Calculated properties

With r2SCAN meta-GGA, we obtain for MoB2 (#194) a colour parameter L* of 73, a CIELAB a* (+ red, − green) of 4, a CIELAB b* of 1 and a C* (CIELAB color) of 4.
Calculations on La2AlSn8 (#123) with r2SCAN meta-GGA yield a colour parameter L* of 88, a CIELAB a* (+ red, − green) of -1, a CIELAB b* of 4 and a C* (CIELAB color) of 4.
With r2SCAN meta-GGA, we obtain for Y2Zn7In (#115) a colour parameter L* of 74, a CIELAB a* (+ red, − green) of 1, a CIELAB b* of -1 and a C* (CIELAB color) of 2.
With r2SCAN meta-GGA, we obtain for NiAs-type CoSe (P63/mmc) a colour parameter L* of 79, a CIELAB a* (+ red, − green) of -3, a CIELAB b* of 11 and a C* (CIELAB color) of 12.
Calculations on CaInBi4 (#63) with r2SCAN+rVV10 yield a colour parameter L* of 90, a CIELAB a* (+ red, − green) of 0.00, a CIELAB b* of 7 and a C* (CIELAB color) of 7.
Calculations on Y2RuIr3P4 (P-4m2) with r2SCAN meta-GGA yield a colour parameter L* of 71, a CIELAB a* (+ red, − green) of 4, a CIELAB b* of -1 and a C* (CIELAB color) of 4.
With r2SCAN+rVV10, we obtain for La4SnAs2S (#10) a colour parameter L* of 63, a CIELAB a* (+ red, − green) of -1, a CIELAB b* of 0.00 and a C* (CIELAB color) of 1.
With r2SCAN meta-GGA, we obtain for RuPt2 (#139) a colour parameter L* of 89, a CIELAB a* (+ red, − green) of 1, a CIELAB b* of 2 and a C* (CIELAB color) of 2.
Calculations on Zr2TiIr3 (#71) with r2SCAN meta-GGA yield a colour parameter L* of 77, a CIELAB a* (+ red, − green) of -1, a CIELAB b* of -1 and a C* (CIELAB color) of 1.
Calculations on YAg3Ni4O12 (Im-3) with r2SCAN+U yield a colour parameter L* of 62, a CIELAB a* (+ red, − green) of 0.00, a CIELAB b* of -3 and a C* (CIELAB color) of 3.
Calculations on Y2Au5Zn5 (#47) with r2SCAN meta-GGA yield a colour parameter L* of 78, a CIELAB a* (+ red, − green) of 8, a CIELAB b* of 14 and a C* (CIELAB color) of 16.
With r2SCAN meta-GGA, we obtain for Au2Zn3 (#63) a colour parameter L* of 86, a CIELAB a* (+ red, − green) of 5, a CIELAB b* of 3 and a C* (CIELAB color) of 6.
Calculations on Sc2RhIr (P4/mmm) with r2SCAN meta-GGA yield a colour parameter L* of 77, a CIELAB a* (+ red, − green) of 5, a CIELAB b* of 24 and a C* (CIELAB color) of 25.
With r2SCAN meta-GGA, we obtain for ZrCu2Zn3 (#194) a colour parameter L* of 79, a CIELAB a* (+ red, − green) of 3, a CIELAB b* of 11 and a C* (CIELAB color) of 11.
With r2SCAN meta-GGA, we obtain for Ca2Pd4AlSi3 (#115) a colour parameter L* of 83, a CIELAB a* (+ red, − green) of 2, a CIELAB b* of 6 and a C* (CIELAB color) of 6.
With r2SCAN meta-GGA, we obtain for AuIn2Ga (R3m) a colour parameter L* of 90, a CIELAB a* (+ red, − green) of 2, a CIELAB b* of 3 and a C* (CIELAB color) of 3.
Calculations on Cr2Mn3Ga (#123) with r2SCAN meta-GGA yield a colour parameter L* of 72, a CIELAB a* (+ red, − green) of 4, a CIELAB b* of 0.00 and a C* (CIELAB color) of 4.
With r2SCAN meta-GGA, we obtain for Mg4ScNb3N8 (R-3m) a colour parameter L* of 54, a CIELAB a* (+ red, − green) of -3, a CIELAB b* of -18 and a C* (CIELAB color) of 18.
Calculations on Y2Rh2Ag (#127) with r2SCAN meta-GGA yield a colour parameter L* of 81, a CIELAB a* (+ red, − green) of 0.00, a CIELAB b* of 1 and a C* (CIELAB color) of 1.
With r2SCAN meta-GGA, we obtain for HfSnAs2 (#187) a colour parameter L* of 77, a CIELAB a* (+ red, − green) of 0.00, a CIELAB b* of -3 and a C* (CIELAB color) of 3.
Calculations on CaPtGaSn (Cmc21) with r2SCAN meta-GGA yield a colour parameter L* of 75, a CIELAB a* (+ red, − green) of 3, a CIELAB b* of -1 and a C* (CIELAB color) of 3.
With r2SCAN meta-GGA, we obtain for Ni4Zn5Ga (#12) a colour parameter L* of 80, a CIELAB a* (+ red, − green) of 1, a CIELAB b* of 14 and a C* (CIELAB color) of 14.
Calculations on Hf4AlC2P (#187) with r2SCAN meta-GGA yield a colour parameter L* of 73, a CIELAB a* (+ red, − green) of 4, a CIELAB b* of 2 and a C* (CIELAB color) of 4.
With r2SCAN+rVV10, we obtain for Ag3Po2Cl2 (#12) a colour parameter L* of 62, a CIELAB a* (+ red, − green) of -2, a CIELAB b* of -7 and a C* (CIELAB color) of 7.